{"formula": "Al2Sn", "sg": "Fm-3m", "xc": "GGA-PBEsol", "remark": "doubtful: the cell is unstable against strain in DFT", "elastic constant C11 [GPa]": 34.02, "elastic constant C12 [GPa]": 57.20, "elastic constant C44 [GPa]": -11.13}
{"formula": "B2 BeNi", "xc": "PET-OMAD-S (machine-learned potential)", "volume [Å³ per atom]": 8.6}